With r²SCAN ΔSCF on r²SCAN+rVV10 geometries, we obtain for a surface O atom (bonded to H and 3 Al; donating an H bond to F; 0.2 Å above the adsorbate-free surface's top heavy atom) beside reacted HF (split into F (on Al) and H (on O)) on pristine (1-102) facet of α-phase Al2O3 (coverage = 0.82/nm2) (remark: its lab check passed, but had no case like this; other products may be lower) a binding energy E_b of the oxygen 1s level with respect to the vacuum level of the surface without adsorbates (calibrated to one measured line) of 537.96 eV, a ΔE_B(O 1s) relative to the substrate line of 1.95 eV, an initial-state component of the O 1s binding energy shift with respect to the substrate line of 1.39 eV and a final-state (screening) contribution to the O 1s binding energy shift from the substrate line of 0.56 eV.